DFT results

Q: What does r²SCAN+rVV10 give for the band of the Si-O stretch of OH bonded to Hf and Si (one mode per cell) at the reacting site before the step O-H* + O-Hf(OMe)3* → (O)2Hf(OMe)2* + MeOH (earlier: Hf(OMe)4 monomer binds at O-H and loses OMe as MeOH) on SiO2 (amorphous, surface OH: 4.1 nm⁻²) (A_cell = 1.5 nm²) (remark: such values missed their lab check in r2SCAN+rVV10; one small patch, and a learned potential made the glass)?
A: The harmonic wavenumber is 865 cm-1 and the harmonic wavenumber with D in place of H is 863 cm-1.